When Rb2TeSeS4 (P1) is calculated with optB88-vdW, the heat of formation is -0.7 eV per atom.

When RhCo₃ (P4/mmm) is calculated with N12, the heat of formation is 0.1 eV per atom.

We ran PBEsol on Ba3As2Sb (P-62m) and found that its heat of formation is -1.0 eV per atom.

We ran HSE06 on Mg₂Cd₂S₃Se (Pmmm) and found that its heat of formation is -1.0 eV per atom.